DFT results

| formula | space group | theory | remark | volume per atom [Å3/atom] |
|---|---|---|---|---|
| BiAu4Na2Rb6Sb3 | Cm, monoclinic | DFT-PBEsol | - | 34.0 |
| SnRuLa | C2/m, monoclinic | PET-OMAD-S (machine-learned potential) | - | 23.3 |
| BaSrLa2N2Se2 | Pc | DFT-r2SCAN | - | 28.8 |
| Cd4MgO5 | I4/mmm, tetragonal | MACE-MPA-0 (machine-learned potential) | - | 12.9 |
| CdLiCs2F6 | Fm-3m, cubic | SevenNet-0 (machine-learned potential) | - | 17.7 |
| Pt3PdLa4Si4 | C2, monoclinic | DFT-r2SCAN | - | 22.3 |
| Ni2FeO4 | Fd-3m, cubic | DFT-r2SCAN | - | 9.6 |
| HgCu2GeS3Te | Cm, monoclinic | DFT-HSE06 | - | 22.2 |
| Pd3Te | I-4, tetragonal | DFT-PBEsol | - | 16.9 |
| GaInZn2Ag2S6 | P1, triclinic | DFT-PBEsol | doubtful: it relaxed to a cell whose proportions differ from the given one's by over 8% | 21.3 |
| Hg2Sn4S3Te3 | Pm, monoclinic | DFT-r2SCAN | - | 29.8 |
| Zn2Cd3S2Se3 | R3m, rhombohedral | DFT-PBEsol | - | 24.4 |